NbTaTi2 (No. 65) | DFT (r2SCAN) | E_f: 0.06 eV/atom
BaCs2I4 (No. 122) | DFT (r2SCAN) | calculated Eg: 4.29 eV
Mo4YC4 (No. 87), spin-paired calculation | DFT (r2SCAN) | calculated Eg: 0.00 eV
Ni6La6P17 (No. 217) | DFT (r2SCAN) | density: 5.37 g/cm3 | E_hull (compound itself excluded from the hull): -23 meV/atom | cohesive energy (E_coh): 4.80 eV/atom | density of states at the Fermi level: 0.21 per eV per atom